gaseous InMe2(OAc), name: (acetato)dimethylindium; ωB97M-V//ωB97X-D3(BJ); C 2p character of the orbital vacated on vertical ionization 78 %; In 5p character of the orbital vacated on vertical ionization 10 %; H 1s character of the orbital vacated on vertical ionization 5 %; rms radius of the hole orbital for vertical ionization 2.1 angstrom
a-HfO2 (6.7 OH/nm²), reaction Hf(NMe2)4 → HfC8H24N4(H)* (in which the surface's O-H bond parts, with what it took from the surface in brackets; Hf(NMe2)4 = tetrakis(dimethylamido)hafnium) at a full inhibitor layer of pyrrole (bound by pyrrole + OH* → C4H4N* + H2O; 3.3 per nm²), A = 1.19 nm², P = 10 Pa; transition-state theory on optB88-vdW//r2SCAN+rVV10 (remark: not checked against measurements; from a constrained structure, not a true saddle; one patch of a glass that a learned potential made; the top may be a constrained point on the way into the layer; with estimated vibrations); k_B T² d ln k/dT for the reaction from the adsorbed state at 250 °C 0.44 eV; base-10 logarithm of the unimolecular rate constant from the adsorbed state in s⁻¹ at 250 °C 3.4; log10 of the backward rate constant (s⁻¹) at 250 °C 3.1; log₁₀ of the forward reaction rate per surface site (s⁻¹) at 250 °C, back reaction ignored -0.6
gas-phase dissociative electron attachment e⁻ + CoMe(CO)2 → Co(CO)2 + CH3⁻; r2SCAN-D4//ωB97X-D3(BJ) (remark: not checked against measurements; the double hybrid and the other functionals disagree); reaction threshold energy from thermochemistry at 0 K 1.91 eV
amorphous InGaZnO4 of low density (5.24 g/cm³), Ga atom (bonded to 4 O; 3.24 Å from the defect) at an O vacancy holding two H (charge 0; as two H on metals; the missing O was bonded to 1 In, 1 Ga and 1 Zn; nearest metals Ga at 1.7 Å, Zn at 1.8 Å, In at 2.7 Å, Zn at 2.8 Å and In at 3.5 Å); r2SCAN (remark: not checked against measurements; a learned potential made the glass; with the core hole its sign may differ); Ga 1s BE shift (initial state only) vs. mean Ga BE of the defect-free film -0.02 eV; Ga 1s binding energy shift in the initial-state approximation, relative to the same atom without the defect -0.01 eV
OH-terminated α-cristobalite SiO2(101), 4.9 single SiOH/nm², reaction O-Zr(NEtMe)3* + NH3 → O-Zr(NH2)(NEtMe)2* + HNEtMe (co-reactant's ligand exchange; following O-H* + Zr(NEtMe)4 → O-Zr(NEtMe)3* + HNEtMe; the grafted Zr is bonded to one O and one OH of the surface), surface cell area 1.63 nm²; transition-state theory on HSE06-D3(BJ)//r2SCAN+rVV10 (remark: r2SCAN+rVV10 missed its lab check on barriers; a lower path may exist; the products lie above the transition state); log10 of the rate constant in s⁻¹ from the adsorbed state at 300 °C 7.6; log10 of the rate constant in s⁻¹ from the adsorbed state at 400 °C 8.3
amorphous WO3 with 4.1 OH per nm² (a model of tungsten's native oxide), reaction O-H* + SiMe2(NMe2)2 → O-SiMe2(NMe2)* + HNMe2 (with further changes of bonds; SiMe2(NMe2)2 = bis(dimethylamino)dimethylsilane), 1.46 nm² cell, gas at 10 Pa; transition-state theory on rev-vdW-DF2//r2SCAN+rVV10 (remark: not checked against measurements; one patch of a glass that a learned potential made; other bonds change too); E_a,des of the gaseous product at 250 °C (Arrhenius) 0.33 eV; log10(k_des/s⁻¹) of the gaseous product at 250 °C 13.0
β-trisilicon tetranitride (P6_3/m, hexagonal), C(Si)–B(Si), charge 0, spin 1/2, about C1 symmetry, nucleus: Si with 4 N at 1.72 to 1.73 Å, 1.72 Å from the atom with the most spin, the higher in isotropic coupling's size of 2 such; DD-PBE0 on HSE06 geometries; Voronoi atomic spin population ρ 0.008 electrons
HfSi2 (Cmcm), stoichiometric crystal; r2SCAN + transition-state theory with r2SCAN vibrations (remark: this method missed its lab check on diffusion in compounds; a lower path may exist); E_a(D_f.u., ∥ b, 300 °C) for net transport of whole formula units, non-tracer 6.27 eV; log10[D_f.u. (cm² s⁻¹)] for net mass transport, not tracer diffusion, at 100 °C, ∥ b -83.5; log10[D_f.u. (cm² s⁻¹)] for net mass transport, not tracer diffusion, at 300 °C, ∥ b -54.0; log10[D_f.u. (cm² s⁻¹)] for net mass transport, not tracer diffusion, at 400 °C, ∥ b -45.8; pre-exponential factor of the net-transport (non-tracer) diffusion coefficient of whole formula units along the b axis 10 cm²/s; pressure-derived activation volume V_a of the formula-unit mass-transport diffusivity (non-tracer), along [010] 1.10 atomic volumes
a-In–Ga–Zn–O with cation ratio In:Ga:Zn = 1:1:2, O atom (bonded to 1 Ga and 3 Zn; 2.61 Å from the defect) at interstitial H (charge -1; as H on metal; nearest metals Ga at 1.6 Å, Zn at 1.9 Å, Zn at 2.3 Å, In at 3.0 Å and Zn at 3.2 Å); r2SCAN (remark: not checked against measurements; a learned potential made the glass; usually not the lowest form at this charge; includes a lasting rearrangement of the glass; without the cell's charged background, about 0.2 eV higher per unit of positive charge; with the core hole its sign may differ); O 1s BE shift (initial state only) vs. mean O BE of the defect-free film 0.12 eV; O 1s binding energy shift in the initial-state approximation, relative to the same atom without the defect 0.06 eV
ε-cobalt monosilicide, Fe(Co); PBEsol (remark: not checked against measurements); V_rel 0.4 Å3; solute local moment 0.0 Bohr magnetons; change in total magnetic moment due to the defect 0.0 Bohr magnetons; strain derivative of the formation energy under tensile biaxial strain in the (001) plane -8 meV/%; strain coefficient of the formation energy for uniaxial stress along [100], tension positive -3 meV/%
the reaction Mo(PhEt)2* → Mo(PhEt)* + PhEt* on Mo(110) precovered with 9.1 H per nm², 1.75 nm² cell, PhEt: ethylbenzene; harmonic transition-state theory on rev-vdW-DF2 (remark: this method missed its lab check on clean surfaces' barriers; the path may rise further; any barrier to entering the layer is left out; only an estimate, as no saddle converged; may be too fast, as any rise to the separated fragments isn't counted); log10 of the reactive sticking probability at 300 °C, assuming no blocking by the layer 0.0
o-HfO2 (Pca21) with 6.25 cation % Y filled layer by layer into adjacent cation planes stacked along [001] and compensating vacancies at 1.56% of the O positions, supercell of Hf30Y2O63, σ_ij = 0 for all components; LDA (remark: not checked against measurements); a-axis length 5.190 angstrom; b-axis lattice parameter 4.995 angstrom; c-axis lattice constant 5.022 angstrom
indium gallium oxide (amorphous, 3 In per 1 Ga), In atom (bonded to 5 O at 2.07 to 2.27 Å), quenched, defect-free, sample ID 2; r2SCAN with semicore states (remark: such values missed their lab check, which had only other elements; a learned potential made the glass); QCC C_Q for In-115 -177 MHz
amorphous In-Ga oxide (In:Ga = 1:2), O atom (bonded to 1 In and 2 Ga; 2.93 Å from the defect) at interstitial H (charge -1; as H on metal; nearest metals In at 1.8 Å, Ga at 1.9 Å, Ga at 3.2 Å, In at 3.3 Å and Ga at 3.7 Å); HSE06 on r2SCAN geometries (remark: such values missed their lab check; a learned potential made the glass; usually not the lowest form at this charge); C_Q(¹⁷O) 4.70 MHz
dissociative electron capture by gaseous GeFBr2 to give GeBr2 + F⁻; CCSD(T)//ωB97X-D3(BJ) (remark: not checked against measurements); reaction threshold energy from thermochemistry at 0 K -0.07 eV
surface reaction RuCl(CO)3(ads) + AlH3Cl(ads) → RuHCl(CO)3(ads) + AlH2Cl(ads) on Ru(0001); harmonic transition-state theory on r2SCAN+rVV10//rev-vdW-DF2 (remark: the same calculation in rev-vdW-DF2 missed its lab check on barriers; a ligand is bound by another atom than usual; only an estimate, as no saddle converged); log10 of the site-normalized backward rate constant in s⁻¹ at unit coverages, 300 °C 7.3
clean (111) surface of platinum, surface Pt atom (bonded to 9 Pt, and to 2 C of the adsorbate; 0.2 Å above the adsorbate-free surface's top heavy atom; one of 2 alike) beside the adsorbed product of the step RuCp2 → Ru(C5H5)* + C5H5*, at a coverage of 0.94/nm²; r2SCAN ΔSCF on r2SCAN+rVV10 geometries (remark: its lab check passed, but had no case like this; the program warned about the relaxation's electronic state; the product may have lower forms); Pt 4f7/2 binding energy (referenced to the Fermi level, calibrated to one measured line) 71.67 eV; XPS chemical shift of Pt 4f7/2 from the substrate component 0.60 eV; initial-state component of the Pt 4f7/2 binding energy shift with respect to the substrate line 0.28 eV; final-state (screening) contribution to the Pt 4f7/2 binding energy shift from the substrate line 0.32 eV
gallium zinc oxide (amorphous, 5 Ga per 1 Zn), Ga atom (neighbours O at 1.89, 1.91, 1.94, 2.00 and 2.04 Å; nearest metal Zn at 2.99 Å; 4.45 Å from the defect) at an O vacancy (charge +1; the missing O was bonded to 2 Ga and 1 Zn; nearest metals Ga at 1.6 Å, Zn at 2.0 Å, Ga at 2.5 Å, Ga at 2.8 Å and Ga at 3.2 Å); LAK on r2SCAN geometries (remark: not checked against measurements; a learned potential made the glass; the isotropic part lacks core polarization; this form is never the stable one in HSE06); isotropic hyperfine parameter for ⁶⁹Ga 107 MHz; smallest-magnitude ⁶⁹Ga A-tensor principal value 104 MHz; intermediate-magnitude principal value of the ⁶⁹Ga hyperfine tensor 105 MHz; ⁶⁹Ga hyperfine principal value (largest in magnitude) 113 MHz
gas-phase reaction TiMe(NMe2)3 → TiMe(NMe2)2 + NMe2; ωB97M-V//PBE0-D3(BJ) (remark: not checked against measurements; unsure, as CCSD(T) disagrees); reaction enthalpy for bond cleavage at 298 K 327.9 kJ/mol; Gibbs free energy change of the reaction at 298 K and 1 bar 264 kJ/mol; Gibbs free energy change of the reaction at 500 K and 1 bar 221 kJ/mol; Gibbs free energy change of the reaction at 700 K and 1 bar 178 kJ/mol
wurtzite AlN co-doped with Be (12.5% of cation sites) and Zr (12.5% of cation sites), stress-free, Al36Be6Zr6N48 SQS supercell, one configuration, monodomain; HSE06 (remark: the same calculation in r2SCAN+rVV10 missed its lab check; linear only in small strains); d31 piezoelectric coefficient -3.8 pm/V; d15 piezoelectric coefficient -1.9 pm/V
DB_N + H (N back-bonded to 2 Ga and 1 Al) near the Al2O3/Al0.25Ga0.75N(0001) interface, depth 1.3 Å in the Al0.25Ga0.75N, N-polar (000-1) face against Al2O3, interface 2; r2SCAN (remark: one site in one model; a lower structure may be missing; not checked against measurements); binding energy (positive if bound) relative to interstitial H 5.0 Å into the Al0.25Ga0.75N (Fermi level at the VBM of Al0.25Ga0.75N) 2.24 eV; binding energy (positive if bound) relative to interstitial H 5.0 Å into the Al0.25Ga0.75N (Fermi level at mid-gap of Al0.25Ga0.75N) 3.28 eV; binding energy (positive if bound) relative to interstitial H 5.0 Å into the Al0.25Ga0.75N (Fermi level at the CBM of Al0.25Ga0.75N) 2.09 eV
wurtzite ZnO doped with 8.33% Ca on the cation sites, (0001) film, -3% biaxial strain, one Zn44Ca4O48 SQS, single-domain; r2SCAN (remark: not checked against measurements); piezoelectric coefficient e33 0.96 C/m2; piezoelectric coefficient e31 -0.79 C/m2; piezoelectric coefficient e15 -0.62 C/m2; substrate-clamped piezoelectric coefficient (e31,f) -1.26 C/m2
aqueous [CeCl(OH)(H2O)6]²⁺, dodecahedral, singlet; B3LYP-D4/C-PCM with no outer waters; O-H bond distance (most positive H) 0.971 angstrom; vibrational zero-point energy 411.3 kJ/mol; number of atoms coordinated to Ce 8
Al(C2H5)Cl* on Al/Co-terminated CoAl(110); rev-vdW-DF2; shortest adsorbate-to-substrate Al–Co bond distance 2.26 angstrom; minimum Al(ads)-Al(surf) bond distance 3.01 angstrom; shortest adsorbate-to-substrate Cl–Co bond distance 2.41 angstrom; d(Al–C) in the adsorbate 1.97 angstrom; r_max(C–H), adsorbate-internal bonds 1.11 angstrom; C–C bond length in the adsorbate 1.53 angstrom